DFT results

Calculations on NiRu2W (No. 123) with r2SCAN-L yield a formation enthalpy of -0.02 eV atom⁻¹.
Calculations on AlGaTaTi (No. 47) with hybrid DFT (HSE06) yield a volume per atom of 16.0 Å³ per atom.